Compound  Space group  System  Functional  Remark  Result
Ba2Y2LiAg3  I4mm, No. 107  -  GGA-PBEsol  -  lowest Γ-point phonon frequency excluding acoustic modes (imaginary reported as negative) 45.86 1/cm
Pb3CdSTe3  Amm2, No. 38  -  r2SCAN meta-GGA  -  lowest Γ-point phonon frequency excluding acoustic modes (imaginary reported as negative) 30.89 1/cm
Sr2ScNbO6  Fm-3m, No. 225  on the lattice of Sr2AlNbO6  r2SCAN meta-GGA  -  lowest Γ-point phonon frequency excluding acoustic modes (imaginary reported as negative) -200.9 1/cm; one-third of the trace of the high-frequency dielectric tensor 4.503; n_avg (long-wavelength limit, mean over directions) 2.122; birefringence n∥ − n⊥ relative to the optic axis 0.000
NiPtAg2O4  P2/m  -  GGA-PBEsol  -  lowest Γ-point phonon frequency excluding acoustic modes (imaginary reported as negative) 13.24 1/cm
BaNb2O6  C2/m  -2.4% uniaxial strain along [001]  r2SCAN meta-GGA  -  lowest Γ-point phonon frequency excluding acoustic modes (imaginary reported as negative) 79.29 1/cm
Sc3Pt2Al  Immm, No. 71  -1% biaxial strain in the (001) plane  MACE-MPA-0 (machine-learned potential)  -  lowest Γ-point phonon frequency excluding acoustic modes (imaginary reported as negative) 55.41 1/cm
Mg2TiGeSe6  R3, No. 146  -  r2SCAN meta-GGA  -  lowest Γ-point phonon frequency excluding acoustic modes (imaginary reported as negative) 63.20 1/cm
SOCl2  P21/m, No. 11  -  MACE-MPA-0+D3(BJ) (machine-learned potential)  doubtful: it relaxed to a cell whose proportions differ from the given one's by over 8%  lowest Γ-point phonon frequency excluding acoustic modes (imaginary reported as negative) 26.35 1/cm